At the PET-OMAD-S (machine-learned potential) level, SrAsH in P2$_{1}$/m (+0.8% biaxial strain in the (010) plane) shows a frequency of the lowest Γ-point optical mode (negative values denote imaginary frequencies) of 56.51 cm⁻¹.
According to PET-OMat-S (machine-learned potential), W$_{5}$Ta$_{2}$Ti in I4/mmm has a frequency of the lowest Γ-point optical mode (negative values denote imaginary frequencies) of 125.3 cm⁻¹.
According to HSE06, CoSi in Pnma (+2.4% biaxial strain in the (001) plane) has a frequency of the lowest Γ-point optical mode (negative values denote imaginary frequencies) of -250.8 cm⁻¹.
At the PET-OMAD-S (machine-learned potential) level, Al$_{2}$B$_{3}$P$_{4}$N in R3m shows a frequency of the lowest Γ-point optical mode (negative values denote imaginary frequencies) of -55.25 cm⁻¹.
At the AM05 level, Hf$_{2}$As$_{2}$Se in P$\bar{3}$m1 shows a frequency of the lowest Γ-point optical mode (negative values denote imaginary frequencies) of 59.11 cm⁻¹.
According to HSE06, Au$_{2}$Pd$_{3}$Zr in Cmmm has a frequency of the lowest Γ-point optical mode (negative values denote imaginary frequencies) of 83.18 cm⁻¹.
According to HSE06, Hf2ZrGa3Al6 in Fmmm (+1.6% biaxial strain in the (001) plane) has a frequency of the lowest Γ-point optical mode (negative values denote imaginary frequencies) of 69.93 cm⁻¹.
According to PET-OMat-S (machine-learned potential), SnSi4GeC4 in Cm has a frequency of the lowest Γ-point optical mode (negative values denote imaginary frequencies) of 107.1 cm⁻¹.
According to LDA, AlKS$_{2}$ in P$\bar{4}$m2 has a frequency of the lowest Γ-point optical mode (negative values denote imaginary frequencies) of 76.99 cm⁻¹.
According to PBEsol, AlCsSbH in R3m (on the lattice of RbAlSbH) has a frequency of the lowest Γ-point optical mode (negative values denote imaginary frequencies) of 73.49 cm⁻¹.
At the PET-OMat-S+D3(BJ) (machine-learned potential) level, InSiS$_{3}$ in P$\bar{3}$1m shows a frequency of the lowest Γ-point optical mode (negative values denote imaginary frequencies) of 51.81 cm⁻¹.
At the r2SCAN level, tetragonal Ca2RbCsSb2 in #99 (lattice parameters set to CsRbCa2Bi2 values) shows a frequency of the lowest Γ-point optical mode (negative values denote imaginary frequencies) of 41.38 cm⁻¹, an average ε$_{∞}$ of 5.455, a n$_{avg}$ (long-wavelength limit, mean over directions) of 2.336 and a birefringence (n$_{e}$ − n$_{o}$) of -0.159.
At the HSE06 level, HfTiNi6 in Cmmm shows a frequency of the lowest Γ-point optical mode (negative values denote imaginary frequencies) of 104.9 cm⁻¹.
According to r2SCAN, TiSi$_{2}$O$_{6}$ in P$\bar{3}$1m has a frequency of the lowest Γ-point optical mode (negative values denote imaginary frequencies) of 272.7 cm⁻¹, an average ε$_{∞}$ of 4.855, a n$_{avg}$ (long-wavelength limit, mean over directions) of 2.203 and a birefringence (n$_{e}$ − n$_{o}$) of 0.169.
According to LDA, PtKRbC$_{2}$ in P3m1 has a frequency of the lowest Γ-point optical mode (negative values denote imaginary frequencies) of 46.20 cm⁻¹.
At the r2SCAN level, In$_{2}$Mg$_{6}$N in Fm$\bar{3}$m shows a frequency of the lowest Γ-point optical mode (negative values denote imaginary frequencies) of 89.74 cm⁻¹.